Sn4Si3Ge5 (Cm)
functional: DFT-LDA
E_form: 0.09 eV per atom

RhNiCu2 (#166)
functional: DFT (PBEsol)
E_form: 0.08 eV per atom

Zr4ZnIn (#12)
functional: PET-OMAD-S (machine-learned potential)
E_form: -0.21 eV per atom

Cr23C6 (Fm-3m)
functional: r2SCAN meta-GGA
E_form: 0.10 eV per atom
experiment: formation enthalpy = -87.2 kcal/mol, or -0.13 eV/atom (298 K)

Ti2NiPtAl10 (#139)
functional: PET-OMat-S (machine-learned potential)
E_form: -0.48 eV per atom

ordered Si0.5Ge0.5SbSe3 (#146)
functional: rev-vdW-DF2
E_form: -0.29 eV per atom

ordered Cd0.75Hg0.25S (#38)
functional: PBEsol+D3
remark: doubtful: it includes the strain energy of another functional's geometry
E_form: -0.57 eV per atom

InCu7O4 (C2/m)
functional: MACE-MPA-0 (machine-learned potential)
E_form: -0.51 eV per atom

BaGaAl (P4/nmm)
functional: SCAN+rVV10
remark: doubtful: it includes the strain energy of another functional's geometry
E_form: -0.46 eV per atom

GaS (I4/mcm)
functional: r2SCAN meta-GGA
E_form: -0.54 eV per atom
experiment: GaS (P63/mmc): formation enthalpy = -1.0841 eV/atom (298 K)

ordered Al0.5Ga0.5Te0.25Se0.25S0.5 (#8)
functional: r2SCAN+D3(BJ)
E_form: -0.73 eV per atom

silver antimony sulfide (AgSbS2) (#62)
functional: DFT (PBEsol)
E_form: -0.21 eV per atom
experiment: AgSbS2 (phase not stated): formation enthalpy = -103 kJ/mol, or -0.267 eV/atom (298 K, EMF)

ThOHCl (#166)
functional: rVV10
E_form: -2.50 eV per atom

HgZn2S2Te (P3m1)
functional: PET-OMAD-S (machine-learned potential)
E_form: -0.44 eV per atom

FeBiO4 (#109)
functional: HSE06 hybrid DFT
remark: doubtful: it includes the strain energy of another functional's geometry
E_form: -0.97 eV per atom

ordered Zn0.5Cd0.25Hg0.25Te0.5Se0.5 (#5)
functional: OFR2
remark: doubtful: it includes the strain energy of another functional's geometry
E_form: -0.48 eV per atom

K4Si2AsP3 (Cm)
functional: r2SCAN meta-GGA
E_form: -0.60 eV per atom

anti-CdI2-type CTa2
functional: PET-MAD-S 1.6 (machine-learned potential)
E_form: -0.72 eV per atom
experiment: formation enthalpy = -47.2 kcal/mol (298 K)

BaGaAlSe4 (#125)
functional: r2SCAN+D3(BJ)
remark: doubtful: it includes the strain energy of another functional's geometry
E_form: -1.39 eV per atom

ScIn2Ga4AlAs8 (Pm)
functional: SCAN
remark: doubtful: it includes the strain energy of another functional's geometry
E_form: -0.42 eV per atom

Ba8Cu3Au3Zn2 (#42)
functional: AM05
remark: doubtful: it includes the strain energy of another functional's geometry
E_form: -0.18 eV per atom

Au3Ag7 (#12)
functional: DFT (PBEsol)
E_form: -0.05 eV per atom

Sn2SbSe4 (#43)
functional: HSE06 hybrid DFT
remark: doubtful: it includes the strain energy of another functional's geometry
E_form: -0.28 eV per atom

CoGeTe (Pbca)
functional: MACE-MPA-0 (machine-learned potential)
E_form: -0.25 eV per atom